Within PBEsol, CuAl$_{2}$ in I4/mmm, No. 139 is found to have a near-Fermi-level density of states (DOS, window half-width ≈ 0.2 eV) of 0.382 states/eV per atom.
VTi3Si3Ge in Pm was studied in PBEsol, where its near-Fermi-level density of states (DOS, window half-width ≈ 0.2 eV) equals 0.538 states/eV per atom.
PdNi3GeSi3 in Pm was studied in BLYP, where its near-Fermi-level density of states (DOS, window half-width ≈ 0.2 eV) equals 0.335 states/eV per atom.
Within r2SCAN+rVV10, RuMoN$_{2}$ in R$\bar{3}$m, No. 166 (at 6 GPa) is found to have a near-Fermi-level density of states (DOS, window half-width ≈ 0.2 eV) of 0.704 states/eV per atom and a mean Fermi velocity ⟨v$_{F}$⟩ of 4.547 10⁵ m/s.
Within r2SCAN, Ag$_{2}$PbGeO$_{4}$ in P$\bar{3}$m1, No. 164 (at 4 GPa) is found to have a near-Fermi-level density of states (DOS, window half-width ≈ 0.2 eV) of 0.350 states/eV per atom.
Ni$_{2}$Cu$_{3}$Al$_{5}$ in P4/mmm, No. 123 (+1.5% shear strain between [001] and [100]) was studied in LDA, where its near-Fermi-level density of states (DOS, window half-width ≈ 0.2 eV) equals 0.211 states/eV per atom, its E$_{strain}$ equals 1.007 meV atom⁻¹ and its shear stress equals 1.814 GPa.
Ge$_{7}$C in Cm, No. 8 was studied in r2SCAN, where its near-Fermi-level density of states (DOS, window half-width ≈ 0.2 eV) equals 0.059 states/eV per atom.
FeB-type TiSi in Pnma was studied in MS2, where its near-Fermi-level density of states (DOS, window half-width ≈ 0.2 eV) equals 0.279 states/eV per atom.
VNF in Cmmm, No. 65 was studied in PBEsol (remark: not the ground state), where its near-Fermi-level density of states (DOS, window half-width ≈ 0.2 eV) equals 0.411 states/eV per atom and its spin polarization around the Fermi energy equals 86.21 %.
Within PBE+D3(BJ), InBiNF in P3m1, No. 156 (on the lattice of AuBiNF) is found to have a near-Fermi-level density of states (DOS, window half-width ≈ 0.2 eV) of 0.186 states/eV per atom and a mean Fermi velocity ⟨v$_{F}$⟩ of 9.940 10⁵ m/s.
Fe3NiP4 in Pm was studied in PBEsol, where its near-Fermi-level density of states (DOS, window half-width ≈ 0.2 eV) equals 0.393 states/eV per atom.
CdGeNBi in P3m1, No. 156 was studied in r2SCAN+D3(BJ), where its near-Fermi-level density of states (DOS, window half-width ≈ 0.2 eV) equals 0.130 states/eV per atom.
osbornite (TiN) (+2% uniaxial strain along [001]) was studied in rSCAN, where its near-Fermi-level density of states (DOS, window half-width ≈ 0.2 eV) equals 0.414 states/eV per atom, its mean Fermi velocity ⟨v$_{F}$⟩ equals 7.200 10⁵ m/s, its E$_{strain}$ equals 6.248 meV atom⁻¹ and its axial stress under uniaxial loading (tensile positive) equals 10.48 GPa.
MoAs in P6$_{3}$/mmc, No. 194 was studied in PBEsol, where its near-Fermi-level density of states (DOS, window half-width ≈ 0.2 eV) equals 0.510 states/eV per atom and its mean Fermi velocity ⟨v$_{F}$⟩ equals 5.258 10⁵ m/s.
Within r2SCAN, CsTiOSe in Pmm2, No. 25 is found to have a near-Fermi-level density of states (DOS, window half-width ≈ 0.2 eV) of 0.159 states/eV per atom, a mean Fermi velocity ⟨v$_{F}$⟩ of 1.583 10⁵ m/s, a spin polarization around the Fermi energy of 84.91 % and a largest on-site spin moment of 0.837 Bohr magnetons.
CoNiCu in P3m1, No. 156 was studied in PBE, where its near-Fermi-level density of states (DOS, window half-width ≈ 0.2 eV) equals 1.037 states/eV per atom, its mean Fermi velocity ⟨v$_{F}$⟩ equals 3.092 10⁵ m/s, its spin polarization around the Fermi energy equals -66.71 % and its largest on-site spin moment equals 1.617 Bohr magnetons.
Within PBE+D3(BJ), ReSTe in R3m, No. 160 (+2% biaxial strain in the (0001) plane) is found to have a near-Fermi-level density of states (DOS, window half-width ≈ 0.2 eV) of 0.769 states/eV per atom, a mean Fermi velocity ⟨v$_{F}$⟩ of 3.073 10⁵ m/s, an E$_{strain}$ of 5.881 meV atom⁻¹ and a half-trace of the in-plane stress tensor (compression negative) of 2.363 GPa.
Within PBEsol, ScTaP$_{2}$ in P$\bar{3}$m1, No. 164 (+3% biaxial strain in the (0001) plane, other dimensions held) is found to have a near-Fermi-level density of states (DOS, window half-width ≈ 0.2 eV) of 0.343 states/eV per atom, an E$_{strain}$ of 26.76 meV atom⁻¹ and a half-trace of the in-plane stress tensor (compression negative) of 8.085 GPa.
Ti3Al5 in Pmmm was studied in r2SCAN, where its near-Fermi-level density of states (DOS, window half-width ≈ 0.2 eV) equals 0.524 states/eV per atom.
FeNbSe$_{4}$ in P$\bar{6}$m2, No. 187 (+1.5% uniaxial strain along [11-20], other dimensions held) was studied in rev-vdW-DF2, where its near-Fermi-level density of states (DOS, window half-width ≈ 0.2 eV) equals 0.736 states/eV per atom, its spin polarization around the Fermi energy equals -16.45 %, its largest on-site spin moment equals 1.605 Bohr magnetons, its E$_{strain}$ equals 1.700 meV atom⁻¹ and its axial stress under uniaxial loading (tensile positive) equals 1.883 GPa.
Sn2S2SeTe in P3m1 was studied in r2SCAN+rVV10, where its near-Fermi-level density of states (DOS, window half-width ≈ 0.2 eV) equals 0.214 states/eV per atom.
Within PBE, Cr2AlNbSe6 in R3 (+1.5% biaxial strain in the (0001) plane) is found to have a near-Fermi-level density of states (DOS, window half-width ≈ 0.2 eV) of 0.315 states/eV per atom, a spin polarization around the Fermi energy of -58.27 % and a largest on-site spin moment of 3.117 Bohr magnetons.
Within PBEsol, Ru2NiAl3 in Cmmm (-1.5% biaxial strain in the (001) plane) (remark: doubtful: the average over energy may be far from the value at the Fermi level itself, and can even change the other way) is found to have a near-Fermi-level density of states (DOS, window half-width ≈ 0.2 eV) of 0.242 states/eV per atom.
RuIrCuAl in P4mm, No. 99 was studied in PBEsol, where its near-Fermi-level density of states (DOS, window half-width ≈ 0.2 eV) equals 0.863 states/eV per atom, its mean Fermi velocity ⟨v$_{F}$⟩ equals 2.736 10⁵ m/s, its direction-averaged Drude plasma frequency equals 4.274 eV, its ω$_{p}$ (basal plane) equals 4.748 eV, its ω$_{p}$ ∥ c equals 3.117 eV and its direction-averaged ρλ equals 9.654 10⁻¹⁶ Ω m².
Within PBE, body-centered cubic Mo is found to have a near-Fermi-level density of states (DOS, window half-width ≈ 0.2 eV) of 0.631 states/eV per atom, a mean Fermi velocity ⟨v$_{F}$⟩ of 7.718 10⁵ m/s, a G$_{VRH}$ of 116.7 GPa, a modulus of elasticity (Hill average) of 304.4 GPa, a single-crystal elastic constant C11 of 458.4 GPa and a single-crystal elastic constant C12 of 160.3 GPa. In experiments on it, the shear modulus is 117 GPa (297 K), the Young's modulus is 320 GPa (bcc, 293 K), the C11 is 460 GPa (bcc) and the C12 is 172.4 GPa (bcc, single crystal, 298 K).
Within LDA, RuNi$_{3}$Si$_{4}$ in Pm, No. 6 is found to have a near-Fermi-level density of states (DOS, window half-width ≈ 0.2 eV) of 0.230 states/eV per atom.
Within LDA, TaPbSe$_{2}$ in P$\bar{6}$m2, No. 187 (-3% uniaxial strain along [11-20]) is found to have a near-Fermi-level density of states (DOS, window half-width ≈ 0.2 eV) of 0.373 states/eV per atom, a mean Fermi velocity ⟨v$_{F}$⟩ of 5.000 10⁵ m/s and an axial stress under uniaxial loading (tensile positive) of -4.384 GPa.
PtNi$_{2}$Si$_{6}$ in I4/mmm, No. 139 (at 4.5 GPa) was studied in RPBE, where its near-Fermi-level density of states (DOS, window half-width ≈ 0.2 eV) equals 0.279 states/eV per atom.
Within PBE+D3(BJ), TaWS2Se2 in P-6m2 is found to have a near-Fermi-level density of states (DOS, window half-width ≈ 0.2 eV) of 0.437 states/eV per atom.
Within LDA, Ti$_{2}$HgO$_{2}$ in P4mm, No. 99 (remark: doubtful: it relaxed to a cell whose proportions differ from the given one's by over 8%) is found to have a near-Fermi-level density of states (DOS, window half-width ≈ 0.2 eV) of 0.858 states/eV per atom.
A 2D form of HfSnSe$_{4}$ (-1% uniaxial strain along a shortest lattice vector) was studied in optB86b-vdW, where its near-Fermi-level density of states (DOS, window half-width ≈ 0.2 eV) equals 0.195 states/eV per atom.
ZrMoN2 in P-3m1 (at 7.5 GPa) was studied in AM05, where its near-Fermi-level density of states (DOS, window half-width ≈ 0.2 eV) equals 0.309 states/eV per atom.